Computed values

Pt3V2Se8 [Pbam]; r2SCAN; modulus of rigidity 18.0 GPa; E-modulus 46.0 GPa; Poisson ratio 0.28; mass per unit volume 7.66 g cm⁻³; bulk modulus (K) 31.8 GPa; universal anisotropic index 3.9
CoFePdPt [I-4m2, no. 119]; r2SCAN; bulk modulus K 200 GPa
Eu<sub>5</sub>HSn<sub>3</sub> [I4/mcm, no. 140]; r2SCAN; Eu 5d PDOS at E<sub>F</sub> (states/eV/Eu atom) 0.33; Eu 4f PDOS at E<sub>F</sub> (states/eV/Eu atom) 1.32; Sn 5s PDOS at E<sub>F</sub> (states/eV/Sn atom) 0.005; Sn 5p PDOS at E<sub>F</sub> (states/eV/Sn atom) 0.61; H 1s PDOS at E<sub>F</sub> (states/eV/H atom) 0.010
YMnNi4 [Cmmm]; r2SCAN; volume per atom 13.9 A^3/atom
Sb<sub>4</sub>ScY<sub>3</sub> [Cmmm, no. 65]; r²SCAN+rVV10; reflectivity at 450 nm 39 %; reflectivity at 550 nm 40 %; reflectivity at 633 nm 41 %; reflectivity at 650 nm 41 %
HMnO<sub>3</sub>P [P2<sub>1</sub>/c, no. 14]; r²SCAN+U; magnetic moment 0.00 μB/atom
AuCuZn<sub>2</sub> [Pmmn, no. 59]; r2SCAN; density of electronic states at ε<sub>F</sub> 0.26 per eV per atom
Mg<sub>2</sub>Pt<sub>3</sub>Ta [P4/mmm, no. 123]; r2SCAN; volume per atom 15.7 A^3/atom